Computed values

## intermetallic BaCa<sub>2</sub>Bi<sub>2</sub> (space group P-3m1, #164)
HISS results
remark: doubtful: the cell and its end members may not have kept one structure
ΔH<sub>mix</sub> relative to Ba<sub>3</sub>Bi<sub>2</sub> (P-3m1) and Ca<sub>3</sub>Bi<sub>2</sub> (P-3m1): -73.61 meV atom⁻¹